Simulation summary

HfO2(001) (monoclinic phase, bare surface), etch step *HfBr + HBr(g) → *HfBr-Br + H (on 1 O) (HBr splitting its H-Br bond; once the site has reacted with 1 HBr), cell area 1.06 nm² / r2SCAN+rVV10 (remark: the surface is metastable, as it has a lower form) / ΔZPE_ads (before reaction) 0.05 eV / reaction ZPE change, ΔZPE_rxn (product minus separated reactants) 0.17 eV
Si0.5Ge0.5(100)-(2×1), with one Cl on each dimer atom, etch step (*Si)2(*SiCl)GeCl + Cl(g) → Ge-Cl-Si, with the radical bridging the two atoms whose bond has parted (Cl• breaking the Ge-Si dimer bond, from the Ge side), at a site where one Ge atom starts bonded to Cl at 2.16, Si at 2.40, Si at 2.41, Si at 2.46 Å, 1.22 nm² cell / r2SCAN+rVV10 (remark: one random arrangement of the alloy; without the halogen atom's spin-orbit coupling) / ΔZPE_ads (before reaction) 0.01 eV